1. Zn3CuLa2Ge4 (space group P-4m2): r2SCAN nearest neighbours (Zn–Ge) 2.44 Å, nearest neighbours (Cu–Ge) 2.55 Å, nearest neighbours (La–Ge) 3.31 Å
2. Zn4Au2Ag3 (space group C2/m): r2SCAN nearest neighbours (Ag–Zn) 2.68 Å, nearest neighbours (Au–Zn) 2.69 Å
3. Cu4OF6 (space group P42/nmc): r²SCAN+U nearest neighbours (Cu–F) 1.87 Å, nearest neighbours (Cu–O) 1.91 Å
4. Hg3LiCs2F12 (space group R-3): r2SCAN nearest neighbours (Li–F) 2.03 Å, nearest neighbours (Hg–F) 2.05 Å, nearest neighbours (Cs–F) 3.04 Å
5. HfZr7 (space group Immm): r2SCAN nearest neighbours (Zr–Zr) 2.91 Å, nearest neighbours (Hf–Hf) 3.14 Å
6. CaMn2As2 (space group I4/mmm): r2SCAN nearest neighbours (Mn–As) 2.52 Å, nearest neighbours (Ca–As) 3.28 Å
7. GdAt3 (space group R-3): r²SCAN+rVV10 nearest neighbours (Gd–At) 3.14 Å
8. Al3Nb12Ti (space group Pmmm): r2SCAN nearest neighbours (Nb–Nb) 2.52 Å, nearest neighbours (Nb–Al) 2.88 Å, nearest neighbours (Ti–Nb) 2.90 Å
9. In2K2Rb4O5 (space group C2/m): r2SCAN nearest neighbours (In–O) 2.08 Å, nearest neighbours (K–O) 2.64 Å, nearest neighbours (Rb–O) 2.78 Å
10. ThLiCsF6 (space group P312): r2SCAN nearest neighbours (Li–F) 2.08 Å, nearest neighbours (Th–F) 2.23 Å, nearest neighbours (Cs–F) 3.02 Å
11. La2Ni4CuAs3 (space group P-4m2): r2SCAN nearest neighbours (Ni–As) 2.38 Å, nearest neighbours (Ni–Cu) 2.38 Å, nearest neighbours (La–Ni) 3.15 Å
12. Ir7V (space group Fm-3m): r2SCAN nearest neighbours (Ir–Ir) 2.71 Å, nearest neighbours (V–Ir) 2.71 Å
13. Cu2CeLaO2Te2 (space group P4mm): r2SCAN nearest neighbours (Ce–O) 2.38 Å, nearest neighbours (La–O) 2.40 Å, nearest neighbours (Cu–Te) 2.64 Å
14. Np2NiLiS5 (space group Cmc21): r2SCAN nearest neighbours (Ni–S) 2.20 Å, nearest neighbours (Li–S) 2.47 Å, nearest neighbours (Np–S) 2.82 Å
15. SnPt6Rh2 (space group P42/mnm): r2SCAN nearest neighbours (Rh–Sn) 2.76 Å, nearest neighbours (Pt–Pt) 2.77 Å
16. In2Rh2Ba (space group Fddd): r2SCAN nearest neighbours (Rh–In) 2.61 Å, nearest neighbours (Ba–Rh) 3.39 Å